Computed values

Formula & Symmetry & Case & Functional & Remark & Result \\
\hline
Ni2AuCuN & P4/mmm, tetragonal & - & PBEsol+SOC & - & density of states within about 0.4 eV of the Fermi energy 0.622 states/eV per atom \\
ZrPtAl & P-62c & neutral Zr-on-Pt antisite (next to 6 Al and 3 Zr), 36-atom cell & r²SCAN+SOC & doubtful: the average over energy may be far from the value at the Fermi level itself, and can even change the other way & density of states within about 0.4 eV of the Fermi energy 0.473 states/eV per atom \\
Sr7Au3 & P63mc, hexagonal & - & HSEsol & - & density of states within about 0.4 eV of the Fermi energy 0.657 states/eV per atom \\
TaPbSeS & C2/m, monoclinic & - & rev-vdW-DF2 & - & density of states within about 0.4 eV of the Fermi energy 0.369 states/eV per atom \\
purple plague (AuAl2) & - & Hf replacing Au, 12.5% Hf-doped & r²SCAN & doubtful: the k-mesh, or the interpolation on it, may be too coarse & density of states within about 0.4 eV of the Fermi energy 0.301 states/eV per atom \\
Pt3PdNi4 & P4mm, tetragonal & Cu replacing Ni (site 2 of 4), 25% Cu-doped & r²SCAN & - & density of states within about 0.4 eV of the Fermi energy 0.923 states/eV per atom; spin polarization near the Fermi level -49.53 %; total spin magnetic moment of the cell 3.637 μ_B; highest spin magnetic moment among all atomic sites 1.010 μ_B \\
Sc2MoAl3 & R-3m, rhombohedral & neutral antisite Sc on the Al sublattice, periodic cell with 24 atoms & LDA & - & density of states within about 0.4 eV of the Fermi energy 0.819 states/eV per atom \\
Yb2MnS4 & Fd-3m & neutral Yb-on-Mn antisite, 28-atom cell & PBEsol+SOC & doubtful; 4f moments left out & density of states within about 0.4 eV of the Fermi energy 0.251 states/eV per atom; total spin magnetic moment of the cell 14.36 μ_B; highest spin magnetic moment among all atomic sites 3.994 μ_B; max. abs. orbital moment on a single atom 0.009 μ_B \\